DD-PBE0 on HSE06 geometries run on w-aluminum nitride, S-C pair (S(N)–C(N)), charge +1, spin 1/2, about Cs symmetry, nucleus: Al with 3 N at 1.88 to 1.90 Å and 1 C at 1.94 Å, 1.94 Å from the atom with the most spin, mean of 2 alike finished: quadrupole coupling constant CQ(²⁷Al) = -4.56 MHz, Voronoi atomic spin population ρ = 0.004 electrons
DD-PBE0 on HSE06 geometries run on α-alumina, substitutional Ta on the Al site, charge 0, spin 1, about C3 symmetry, nucleus: Al with 6 O at 1.84 to 1.98 Å, 3.57 Å from the atom with the most spin, mean of 3 alike (remark: the sign means little, as η is near 1) finished: quadrupole coupling constant CQ(²⁷Al) = 2.41 MHz